Calculations on HfSn3S7Se (P3m1, no. 156) (with the lattice vectors of TiSn3S7Se) with PBE+D3(BJ) yield a mean nearest-neighbor separation of 2.567 Å and a mean Hf-site bond distance (CN = 6) of 2.591 Å.